Crystal  Space group  Functional  Mean atomic volume [Å³/atom]
Ba1 Bi1 Pd1  Pnma  r2SCAN+rVV10  28
Li2PtH4  I4/mmm  r2SCAN meta-GGA  9
B8 barium oxide  -  HSE06 hybrid DFT  21
Al2 B2 Eu1 O7  R32  r2SCAN meta-GGA  14